First-principles data

harmonic transition-state theory on RPBE//rev-vdW-DF2 predicts that the dissociation step N2* → 2N* on the silicon-terminated (011) surface of PtSi (indexed with b < a < c) (remark: the surface itself rearranges; a structure isn't fully relaxed; a lower minimum than the products' lies just after the saddle; a much lower path may exist) has a lg(k_rev/s⁻¹) at 300 °C, site-normalised, unit coverages of -2.3. harmonic transition-state theory on RPBE//rev-vdW-DF2 gives the reaction Al(N(CH3)2)2(iPr-amd)* → Al(N(CH3)2)(iPr-amd)* + N(CH3)2* on Al/Ni-terminated NiAl(110) (iPr-amd: N,N'-diisopropylacetamidinate) a lg(k_rev/s⁻¹) at 300 °C, site-normalised, unit coverages of 3.9 and a log10 of the reactive sticking coefficient at 300 °C of -18.2. harmonic transition-state theory on optB88-vdW//rev-vdW-DF2 predicts that the reaction HI* → H* + I* on Al-terminated θ-CuAl2(001) precovered with 13.7 O per nm² (1.46 nm² cell) (remark: the same calculation in rev-vdW-DF2 missed its lab check on clean surfaces' barriers; the surface itself rearranges; the layer rearranges into a lower form than its reference; the layer has a lower arrangement that the search missed; the barrier may be far too high, as the path may not begin at the reactant's lowest pose; the saddle has no imaginary mode on a rigid slab; counts from the reactant's rearranged layer; the top may be too high, as its layer is in a higher form than the reactant's; may include a further rebuilding of the surface; the saddle is mainly another motion than the bond's breaking) has a lg(k_rev/s⁻¹) at 300 °C, site-normalised, unit coverages of -20.8. harmonic transition-state theory on RPBE//rev-vdW-DF2 predicts that *SiCl(CH3)3 → *Si(CH3)3 + *Cl over W(110) has a lg(k_rev/s⁻¹) at 300 °C, site-normalised, unit coverages of -0.6 and a log10 of the reactive sticking coefficient at 300 °C of -12.1. harmonic transition-state theory on rev-vdW-DF2 predicts that the reaction CH3* → CH2* + H* on Al-terminated RuAl(100) precovered with 7.4 CH3 per nm² (1.07 nm² cell) (remark: this method missed its lab check on clean surfaces' barriers) has a lg(k_rev/s⁻¹) at 300 °C, site-normalised, unit coverages of 3.8. harmonic transition-state theory on RPBE//rev-vdW-DF2 gives the formation of CH3CH(CH3)CH3* and TiBr3* from Ti(CH3CH(CH2)CH3)Br3* and H* on the Al termination of Al3Ti(110) (remark: the program warned about an electronic state) a lg(k_rev/s⁻¹) at 300 °C, site-normalised, unit coverages of -0.9. harmonic transition-state theory on optB88-vdW//rev-vdW-DF2 predicts that the reaction CpH* → (Cp)* + H* on Si-terminated tetragonal MoSi2(112) (remark: the same calculation in rev-vdW-DF2 missed its lab check on barriers; the surface itself rearranges) has a lg(k_rev/s⁻¹) at 300 °C, site-normalised, unit coverages of 5.5. harmonic transition-state theory on RPBE//rev-vdW-DF2 predicts that SiBr3CH3* dissociation to SiBr3* + CH3* on Si-terminated WSi2(112) (tetragonal phase) has a lg(k_rev/s⁻¹) at 300 °C, site-normalised, unit coverages of -10.9 and a log10 of the reactive sticking coefficient at 300 °C of -19.9. harmonic transition-state theory on RPBE//rev-vdW-DF2 gives cleavage of adsorbed SiH into coadsorbed H and Si on an Rh(211) surface with a preexisting Si coverage of 20.6 nm⁻² (1.07 nm² cell) (remark: the surface itself rearranges; the layer rearranges into a lower form than its reference; an adsorbed state may be short-lived; the layer has a lower arrangement that the search missed; the barrier may be too high, as the path starts above the reactants' lowest state; counts from the reactant's rearranged layer; the top may be too high, as its layer is in a higher form than the reactant's; a lower path, on which other bonds change too, may exist) a lg(k_rev/s⁻¹) at 300 °C, site-normalised, unit coverages of 3.2. harmonic transition-state theory on RPBE//rev-vdW-DF2 predicts that bond cleavage in CH3C(CH2)NH2* yielding CH2C(CH2)NH2* and H* on the Mo/N-terminated (001) facet of β-phase Mo2N (remark: the program warned about an electronic state) has a lg(k_rev/s⁻¹) at 300 °C, site-normalised, unit coverages of 5.4. harmonic transition-state theory on rev-vdW-DF2 predicts that the reaction CH3C(CH3)O* + O* → CH3C(CH2)O* + OH* on Cu(111) (remark: this method missed its lab check on barriers) has a lg(k_rev/s⁻¹) at 300 °C, site-normalised, unit coverages of 10.2. harmonic transition-state theory on r²SCAN+rVV10//rev-vdW-DF2 predicts that the reaction CHCHCHCH* → CHCHCHC* + H* on Si-terminated C54-TiSi2(111) (remark: the same calculation in rev-vdW-DF2 missed its lab check on barriers; the surface itself rearranges) has a lg(k_rev/s⁻¹) at 300 °C, site-normalised, unit coverages of 5.4.